isolated neutral Si–V diatomic system, lowest electronic state found, interaction energy divided by the bare nuclear Coulomb repulsion / scalar-relativistic r2SCAN (remark: not checked against measurements; r2SCAN's free V atom has a configuration that isn't the lowest in CCSD(T)) / screening function φ(1.4 Å) 0.00284 / screening function φ(1.5 Å) 0.00169 / screening function φ(1.6 Å) 0.000843 / screening function φ(1.8 Å) -0.000233 / screening function φ(2 Å) -0.000765
isolated neutral Cr–Sr diatomic system, lowest electronic state found, interaction energy divided by the bare nuclear Coulomb repulsion / scalar-relativistic r2SCAN (remark: not checked against measurements) / screening function φ(0.25 Å) 0.181 / screening function φ(0.3 Å) 0.143 / screening function φ(0.35 Å) 0.113 / screening function φ(0.4 Å) 0.0887 / screening function φ(0.45 Å) 0.0711 / screening function φ(0.5 Å) 0.0582
isolated neutral Be–Na diatomic system, lowest electronic state found, interaction energy divided by the bare nuclear Coulomb repulsion / scalar-relativistic r2SCAN (remark: not checked against measurements) / screening function φ(0.05 Å) 0.722 / screening function φ(0.07 Å) 0.649 / screening function φ(0.1 Å) 0.558 / screening function φ(0.125 Å) 0.492 / screening function φ(0.15 Å) 0.435 / screening function φ(0.2 Å) 0.344
isolated neutral Ca–Re diatomic system, lowest electronic state found, interaction energy divided by the bare nuclear Coulomb repulsion / scalar-relativistic r2SCAN (remark: not checked against measurements; lacks spin-orbit coupling, which matters here) / screening function φ(1.6 Å) 0.000572 / screening function φ(1.8 Å) 0.000205 / screening function φ(2 Å) 2.93e-05 / screening function φ(2.2 Å) -5.43e-05 / screening function φ(2.4 Å) -8.76e-05